Computed values

1. vacuum-separated HfO2 (101) slab containing 5 cation planes and constructed from the tetragonal structure (space group P42/nmc), HCl adsorbed on both surfaces at 3 per 45 Å² each, indexed to lattice parameters 3.6, 3.6 and 5.2 Å: r2SCAN+rVV10 (remark: not checked against measurements; it may have no barrier to the lower form; only metastable) average bond distance of surface chlorine coordinated by 1 cation 2.49 Å, average atoms-in-molecules (AIM) charge per surface Cl atom bonded to 1 cation -0.65 e, average Bader charge of surface ClH not bonded to any cation -0.04 e, mean surface M–(μ_3-O) bond distance 2.11 Å, mean QTAIM charge of surface O with 3 nearest-neighbour cations -1.31 e, mean surface M–(μ_4-O) bond distance 2.24 Å
2. freestanding (100)-oriented brookite (Pbca) TiO2 film 6 cation layers thick, 1 oxygen per 28 Å² of each face exchanged for 2 chlorine apiece, indices for lattice parameters 9.2, 5.4 and 5.1 Å: r2SCAN+rVV10 (remark: not checked against measurements) average bond distance of surface chlorine coordinated by 1 cation 2.23 Å, average atoms-in-molecules (AIM) charge per surface Cl atom bonded to 1 cation -0.52 e, mean surface M–(μ_2-Cl) bond distance 2.40 Å, mean QTAIM charge of surface Cl with 2 nearest-neighbour cations -0.57 e, mean surface M–(μ_2-O) bond distance 1.79 Å, mean QTAIM charge of surface O with 2 nearest-neighbour cations -0.97 e
3. a free-standing (001) film of 6 cation layers cut from monoclinic (P21/c) ZrO2, with 1 HCl taken up on each face per 27 Å² cell: r2SCAN+rVV10 (remark: not checked against measurements; sensitive to the arrangement of H) mean bond length of Cl bound to 1 cation (at the face with the higher vacuum level) 2.49 Å, mean Bader charge of Cl bound to 1 cation (at the face with the higher vacuum level) -0.70 e, average bond length d_avg of O coordinated to 2 metal atoms at the surface with higher E_vac 1.98 Å, avg. O Bader charge (bound to 2 cations, higher-E_vac face) -1.25 e, average bond length d_avg of O coordinated to 3 metal atoms at the surface with higher E_vac 2.08 Å, avg. O Bader charge (bound to 3 cations, higher-E_vac face) -1.30 e
4. substrate-free Hf0.5Zr0.5O2 film with a thickness of 6 cation layers, cut parallel to the (100) plane of the polar Pca21 crystal, polarization along the c axis, alternating Hf/Zr layers, coverage of 2 HCl per 26 Å² on each surface: r2SCAN+rVV10 (remark: not checked against measurements) mean bond length of Cl bound to 1 cation (at the polarization's positive face) 2.51 Å, mean Bader charge of Cl bound to 1 cation (at the polarization's positive face) -0.68 e, average bond length d_avg of Cl coordinated to 2 metal atoms at the surface with positive polarization charge 2.68 Å, average Bader charge on Cl atoms bonded to 2 cations at the positively polarized surface -0.66 e, average bond length d_avg of O coordinated to 3 metal atoms at the surface with positive polarization charge 2.10 Å, average Bader charge on O atoms bonded to 3 cations at the positively polarized surface -1.31 e
5. a free-standing (100) film of 8 cation layers cut from rock salt (Fm-3m) MgO, 2×2 cell, with 2 HCl taken up on each face per 35 Å² cell: r2SCAN+rVV10 (remark: not checked against measurements; sensitive to the arrangement of H) mean bond length of Cl bound to 1 cation (at the face with the lower vacuum level) 2.49 Å, mean Bader charge of Cl bound to 1 cation (at the face with the lower vacuum level) -0.73 e, mean bond length of ClH with 1 nearest-neighbour cation at the face of lower vacuum energy 2.65 Å, average net Bader charge of ClH with 1 cation neighbor at the lower-vacuum-level surface -0.10 e, average bond length of 5-fold coordinated O at the surface with the lower vacuum level 2.07 Å, mean Bader (AIM) charge per O atom bonded to 5 cations at the face whose vacuum level lies lower -1.66 e
6. freestanding rutile-type SnO2 (P42/mnm) nanosheet with (100) faces and a thickness of 6 cation layers, 2×1 cell, with 1 × (O replaced by 2 Cl) on each face per 30 Å² cell: r2SCAN+rVV10 (remark: not checked against measurements) average bond distance of surface chlorine coordinated by 1 cation 2.36 Å, average atoms-in-molecules (AIM) charge per surface Cl atom bonded to 1 cation -0.56 e, mean surface M–(μ_2-Cl) bond distance 2.49 Å, mean QTAIM charge of surface Cl with 2 nearest-neighbour cations -0.53 e, mean surface M–(μ_2-O) bond distance 1.97 Å, mean QTAIM charge of surface O with 2 nearest-neighbour cations -1.16 e
7. (10-10)-cut slab of B4 (wurtzite, P63mc) AlN with 6 cationic layers and vacuum on both sides, 2×1 lateral supercell (A = 31 Å²), top and bottom surfaces each carrying 2 HCl: r2SCAN+rVV10 (remark: not checked against measurements) average bond distance of surface chlorine coordinated by 1 cation 2.11 Å, average atoms-in-molecules (AIM) charge per surface Cl atom bonded to 1 cation -0.80 e, mean surface M–(μ_4-N) bond distance 1.89 Å, mean QTAIM charge of surface N with 4 nearest-neighbour cations -2.41 e, mean bond distance from surface NH to its 3 neighbouring cations 1.88 Å, average q_Bader of surface NH bound to 3 cations -1.62 e